| Crystal | Symmetry | Case | Functional | Remark | Result |
|---|---|---|---|---|---|
| Sc<sub>3</sub>Hf<sub>2</sub>Ge<sub>3</sub> | P6<sub>3</sub>/mcm | (10-10) face | r²SCAN | on the Sc side of (10−10), next to Sc | CH<sub>4</sub> dissociation barrier starting from the gas-phase molecule at the r2SCAN level 0.25 eV; energy barrier for CH<sub>4</sub> dissociation from the molecularly adsorbed state (r²SCAN) 0.46 eV; CH<sub>4</sub> dissociation TS energy (r2SCAN) 0.25 eV |
| Y<sub>3</sub>Zr<sub>2</sub>PbSn<sub>2</sub> | Cmcm | (001) face | r²SCAN | on (001), next to Zr | CH<sub>4</sub> dissociation barrier starting from the gas-phase molecule at the r2SCAN level 0.40 eV; energy barrier for CH<sub>4</sub> dissociation from the molecularly adsorbed state (r²SCAN) 0.62 eV; CH<sub>4</sub> dissociation TS energy (r2SCAN) 0.40 eV |
| La<sub>3</sub>Tl<sub>2</sub> | P4/mbm | (001) face | r²SCAN | on the La side of (001), next to La | CH<sub>4</sub> dissociation barrier starting from the gas-phase molecule at the r2SCAN level 0.70 eV; energy barrier for CH<sub>4</sub> dissociation from the molecularly adsorbed state (r²SCAN) 0.81 eV; CH<sub>4</sub> dissociation TS energy (r2SCAN) 0.70 eV; r2SCAN energy of CH<sub>4</sub> fragments coadsorbed on neighboring sites -1.08 eV |
| Rh2ZnB2 | I4/mmm | (103) surface plane | r²SCAN | on (103), C next to B, H to B and Rh | CH<sub>4</sub> dissociation barrier starting from the gas-phase molecule at the r2SCAN level 1.39 eV; CH<sub>4</sub> dissociation TS energy (r2SCAN) 1.39 eV |
| La<sub>3</sub>AlTiS<sub>7</sub> | P6<sub>3</sub> | (11-20) face | r²SCAN | on (11−20), C next to La, H to S | CH<sub>4</sub> dissociation barrier starting from the gas-phase molecule at the r2SCAN level 1.42 eV; energy barrier for CH<sub>4</sub> dissociation from the molecularly adsorbed state (r²SCAN) 1.71 eV; CH<sub>4</sub> dissociation TS energy (r2SCAN) 1.42 eV; r2SCAN energy of CH<sub>4</sub> fragments coadsorbed on neighboring sites 1.18 eV |
| HfZnGa<sub>5</sub>P<sub>7</sub> | C222 | (101) face | r²SCAN | on (101), C next to Hf, H to Hf and P | CH<sub>4</sub> dissociation barrier starting from the gas-phase molecule at the r2SCAN level 0.49 eV; energy barrier for CH<sub>4</sub> dissociation from the molecularly adsorbed state (r²SCAN) 1.13 eV; CH<sub>4</sub> dissociation TS energy (r2SCAN) 0.49 eV |
| IrIn<sub>31</sub>Sb<sub>32</sub> | Cm | (11-3) face | r²SCAN | on the IrIn15Sb16 side of (11−3), next to Ir | CH<sub>4</sub> dissociation barrier starting from the gas-phase molecule at the r2SCAN level 0.52 eV; CH<sub>4</sub> dissociation TS energy (r2SCAN) 0.52 eV; r2SCAN energy of CH<sub>4</sub> fragments coadsorbed on neighboring sites -0.02 eV |
| Hf2Nb3Ge4 | Pnma | (010) surface | r²SCAN | on (010), next to Hf and Nb | CH<sub>4</sub> dissociation barrier starting from the gas-phase molecule at the r2SCAN level 0.78 eV; CH<sub>4</sub> dissociation TS energy (r2SCAN) 0.78 eV; r2SCAN energy of CH<sub>4</sub> fragments coadsorbed on neighboring sites 0.08 eV |
| strontia (SrO) | P-3m1 | (01-12) face | r²SCAN | on (01−12), C next to Sr, H to O and Sr | CH<sub>4</sub> dissociation barrier starting from the gas-phase molecule at the r2SCAN level 0.29 eV; CH<sub>4</sub> dissociation TS energy (r2SCAN) 0.29 eV |
| Co<sub>2</sub>Ni<sub>5</sub>Ga<sub>4</sub>Sb<sub>4</sub> | R-3m | (01-111) face | r²SCAN | on (0 1 −1 11), next to Co | CH<sub>4</sub> dissociation barrier starting from the gas-phase molecule at the r2SCAN level 0.58 eV; CH<sub>4</sub> dissociation TS energy (r2SCAN) 0.58 eV; r2SCAN energy of CH<sub>4</sub> fragments coadsorbed on neighboring sites 0.33 eV |
| HfNi<sub>12</sub>In<sub>2</sub>Ga<sub>13</sub> | I-4m2 | (101) face | r²SCAN | on the Ni side of (101), C next to Ni, H to Ga and Ni | CH<sub>4</sub> dissociation barrier starting from the gas-phase molecule at the r2SCAN level 1.23 eV; energy barrier for CH<sub>4</sub> dissociation from the molecularly adsorbed state (r²SCAN) 1.37 eV; CH<sub>4</sub> dissociation TS energy (r2SCAN) 1.23 eV |
| Pd37Se30 | Pm-3m | (100) surface | r²SCAN | on the Se side of (100), next to Pd | CH<sub>4</sub> dissociation barrier starting from the gas-phase molecule at the r2SCAN level 1.09 eV; CH<sub>4</sub> dissociation TS energy (r2SCAN) 1.09 eV; r2SCAN energy of CH<sub>4</sub> fragments coadsorbed on neighboring sites 0.84 eV |